DFT results

LaRh2PdB (space group P4/mmm) by r²SCAN -> n(Pd 4d) per atom summed over filled states 9.1, barycentre of the filled part of the Pd 4d band referenced to the Fermi energy -4.09 eV, n(B 2p) per atom summed over filled states 2.4, barycentre of the filled part of the B 2p band referenced to the Fermi energy -4.71 eV
monoclinic barium carbonate (space group P21/m) by r²SCAN -> n(Ba 5p) per atom summed over filled states 6.0, barycentre of the filled part of the Ba 5p band referenced to the valence band edge E_v -10.66 eV, n(C 2p) per atom summed over filled states 1.4, barycentre of the filled part of the C 2p band referenced to the valence band edge E_v -5.72 eV, n(O 2p) per atom summed over filled states 4.9, barycentre of the filled part of the O 2p band referenced to the valence band edge E_v -2.96 eV
Cu1 Ga2 Y1 Zn1 (space group I-4m2) by r²SCAN -> n(Ga 4s) per atom summed over filled states 1.2, barycentre of the filled part of the Ga 4s band referenced to the Fermi energy -6.94 eV, n(Ga 4p) per atom summed over filled states 2.8, barycentre of the filled part of the Ga 4p band referenced to the Fermi energy -2.86 eV
LaAg2In3 (space group C2/m) by r²SCAN -> n(La 5d) per atom summed over filled states 2.2, barycentre of the filled part of the La 5d band referenced to the Fermi energy -2.12 eV, n(La 4f) per atom summed over filled states 0.1, barycentre of the filled part of the La 4f band referenced to the Fermi energy -1.45 eV, n(Ag 4d) per atom summed over filled states 9.7, barycentre of the filled part of the Ag 4d band referenced to the Fermi energy -5.17 eV
F9 Ni2 Pb1 Tl3 (space group P-3m1) by r2SCAN+U -> n(Tl 6s) per atom summed over filled states 1.9, barycentre of the filled part of the Tl 6s band referenced to the valence band edge E_v -2.23 eV, n(Tl 6p) per atom summed over filled states 0.5, barycentre of the filled part of the Tl 6p band referenced to the valence band edge E_v -3.23 eV, n(Pb 6s) per atom summed over filled states 1.8, barycentre of the filled part of the Pb 6s band referenced to the valence band edge E_v -4.48 eV
Cs1 Gd1 Mg1 Te3 (space group Cmcm) by r2SCAN+rVV10 -> n(Cs 5p) per atom summed over filled states 6.0, barycentre of the filled part of the Cs 5p band referenced to the valence band edge E_v -8.23 eV, n(Gd 5d) per atom summed over filled states 1.9, n(Gd 4f) per atom summed over filled states 7.1, barycentre of the filled part of the Gd 4f band referenced to the valence band edge E_v -5.03 eV, n(Te 5s) per atom summed over filled states 1.8
Rb2NaAl2(PO4)3 (space group P21/c) by r²SCAN -> n(O 2p) per atom summed over filled states 5.1, barycentre of the filled part of the O 2p band referenced to the valence band edge E_v -2.85 eV
Ga1 Ir1 Ru1 Sc1 (space group F-43m) by r²SCAN -> n(Sc 3d) per atom summed over filled states 1.8, barycentre of the filled part of the Sc 3d band referenced to the Fermi energy -2.38 eV, n(Ru 4d) per atom summed over filled states 7.5, barycentre of the filled part of the Ru 4d band referenced to the Fermi energy -1.65 eV, n(Ir 5d) per atom summed over filled states 8.1, barycentre of the filled part of the Ir 5d band referenced to the Fermi energy -2.49 eV
Au2 Cr1 Fe1 S4 (space group P-3m1) by r²SCAN -> n(S 3p) per atom summed over filled states 4.6, barycentre of the filled part of the S 3p band referenced to the valence band edge E_v -3.94 eV
Pu3 S8 Sc1 Tl3 (space group R-3m) by r2SCAN+rVV10 -> n(Tl 6s) per atom summed over filled states 1.9, barycentre of the filled part of the Tl 6s band referenced to the Fermi energy -4.84 eV, n(Tl 6p) per atom summed over filled states 0.9, n(Sc 3d) per atom summed over filled states 1.5, n(Pu 6d) per atom summed over filled states 2.2, n(Pu 5f) per atom summed over filled states 5.2
Ca2CuAl2 (space group Immm) by r²SCAN -> n(Cu 3d) per atom summed over filled states 9.8, barycentre of the filled part of the Cu 3d band referenced to the Fermi energy -3.15 eV, n(Al 3p) per atom summed over filled states 3.0, barycentre of the filled part of the Al 3p band referenced to the Fermi energy -2.20 eV
Te (space group Pnnm) by r2SCAN+rVV10 -> n(Te 5s) per atom summed over filled states 1.9, barycentre of the filled part of the Te 5s band referenced to the Fermi energy -11.38 eV, n(Te 5p) per atom summed over filled states 4.0, barycentre of the filled part of the Te 5p band referenced to the Fermi energy -3.07 eV
RbIn2PuI6 (space group R3) by r2SCAN+U -> n(Rb 4p) per atom summed over filled states 6.0, barycentre of the filled part of the Rb 4p band referenced to the valence band edge E_v -10.98 eV, n(In 5s) per atom summed over filled states 1.9, barycentre of the filled part of the In 5s band referenced to the valence band edge E_v -2.87 eV, n(In 5p) per atom summed over filled states 0.9, n(Pu 6d) per atom summed over filled states 2.0
Ca6Cr2N6H (space group R-3) by r²SCAN -> n(Cr 3d) per atom summed over filled states 4.5, barycentre of the filled part of the Cr 3d band referenced to the valence band edge E_v -3.31 eV, n(N 2p) per atom summed over filled states 4.5, barycentre of the filled part of the N 2p band referenced to the valence band edge E_v -3.41 eV, n(H 1s) per atom summed over filled states 1.6, barycentre of the filled part of the H 1s band referenced to the valence band edge E_v -4.09 eV
Ba1 Ga4 Pt1 (space group Pmma) by r²SCAN -> n(Ga 4p) per atom summed over filled states 2.2, barycentre of the filled part of the Ga 4p band referenced to the Fermi energy -3.55 eV
Pt1 Rb1 Te3 U1 (space group Cmcm) by r2SCAN+rVV10 -> n(Rb 4p) per atom summed over filled states 6.0, barycentre of the filled part of the Rb 4p band referenced to the Fermi energy -11.73 eV, n(Pt 5d) per atom summed over filled states 9.0, barycentre of the filled part of the Pt 5d band referenced to the Fermi energy -3.03 eV, n(U 6d) per atom summed over filled states 2.7, n(U 5f) per atom summed over filled states 3.0